DFT results

With PW6B95-D3(BJ)//ωB97X-D3(BJ), we obtain for the Nb(NH2)3F2···NH3 precursor complex on the gas-phase protolysis pathway to Nb(NH2)4F + HF (2S+1 = 1) (remark: not checked against measurements) an enthalpy at 298 K relative to the separated reactants of -54.1 kJ/mol. Calculations on the reaction O-Zr(NEtMe)3* → O-Zr(NEtMe)(NMeCHMe)* + HNEtMe (hydrogen transfer between ligands; following O-H* + Zr(NEtMe)4 → O-Zr(NEtMe)3* + HNEtMe; the grafted Zr is bonded to one O and one OH of the surface) on α-cristobalite SiO2(101) surface with 4.9 single silanol groups/nm² (1.63 nm² supercell) with r²SCAN+rVV10 (remark: charges from the smooth valence density) yield a Bader charge of the reacting Zr atom at the transition state of 2.43 e, a Bader charge of the reacting C atom at the transition state of 0.06 e, a Bader charge of the reacting H atom at the transition state of 0.30 e and a Bader charge of the reacting N atom at the transition state of -1.28 e. Calculations on an N atom (in C8H24N4Ta; bonded to 2 C and Ta, and to Ni of the surface) of reacted Ta(NMe2)5 (split into C8H24N4Ta (on Ni and Si) and C2H6N (on Ni and Si)) on pristine (010) facet of Pnma NiSi (smallest lattice constant b) (adsorption density 0.44 nm⁻²) with r²SCAN ΔSCF on r²SCAN+rVV10 geometries (remark: not checked against measurements; the thin slab distorts; the surface is metastable, as it has a lower form; other products may be lower) yield a core-level N 1s binding-energy shift (relative to N bonded to 2 C and Ta in gaseous Ta(NMe2)5, a mean over 5 such atoms, after adding the adsorbate-free surface's work function) of 1.10 eV, an initial-state part of the N 1s shift (relative to N bonded to 2 C and Ta in gaseous Ta(NMe2)5, a mean over 5 such atoms, after adding the adsorbate-free surface's work function) of 3.13 eV and a final-state (screening) part of the N 1s shift (relative to N bonded to 2 C and Ta in gaseous Ta(NMe2)5, a mean over 5 such atoms, after adding the adsorbate-free surface's work function) of -2.03 eV. Calculations on Y on C's site in C in Fd-3m (charge +2, spin 3/2, about C3v symmetry) with DD-PBE0 on HSE06 geometries (remark: such values missed their lab check; the ground state is unsure; not corrected for spin contamination) yield a zero-field splitting D (spin-spin part only) of 1786 MHz and a size of the zero-field splitting E (spin-spin part only) of 0.00 MHz.